First-principles data

Calculations on Br(i) diffusion in iridium monosilicide (IrSi) (space group Pnma, orthorhombic) (at the highest saddle point of the 3D migration path, Br with 4 Si and 2 Ir neighbors and host Si off-site, while at the energy minimum Br displaces one Si and sits on its site) with r²SCAN yield a lower vibrational energy ħω of Br perpendicular to the migration path (host atoms fixed) of 20 meV and a higher vibrational energy ħω of Br perpendicular to the migration path (host atoms fixed) of 30 meV.